compound & symmetry & system & functional & remark & result \\
\hline
L21 InCu2Gd & - & - & HSE12s & - & average DOS within approximately ±0.2 eV of the Fermi level 0.275 states/eV per atom; degree of spin polarisation around EF -14.51 %; largest atomic spin magnetic moment 7.117 μB \\
Sc2HfN3 & I4/mmm & - & r2SCAN & - & mass density 7.536 g/cc; mean distance to the closest neighbouring atom 2.232 angstrom; a 3.186 angstrom; lattice parameter c 13.47 angstrom; ⟨d⟩ from the Hf site to its 6 NNs 2.242 angstrom \\
tantalum molybdenum nitride (Ta2Mo3N5) & No. 187 & - & optPBE-vdW & - & average DOS within approximately ±0.2 eV of the Fermi level 0.455 states/eV per atom \\
Fr2AuCl5 & P4/mmm & - & HSE06 & doubtful: it relaxed to a cell whose proportions differ from the given one's by over 8% & bulk elastic modulus 9 GPa \\
CaAg2SiSSe3 & No. 8 & - & HSE06 & - & theoretical Eg 2.3 eV \\
Zn2CdS2Te & No. 44 & lattice parameters set to MgZn2S2Te values & r2SCAN & - & mean distance to the closest neighbouring atom 2.423 angstrom; ⟨d⟩ from the Cd site to its 4 NNs 2.639 angstrom \\
Nb2Li2Se3Te & No. 156 & - & LDA & - & effective mass of electrons 0.48 m_e \\
Fe2Ni3Pt intermetallic & No. 123 & - & SevenNet-l3i5 (machine-learned potential) & without LO-TO splitting & highest-frequency Γ mode without LO–TO splitting 332 cm-1 \\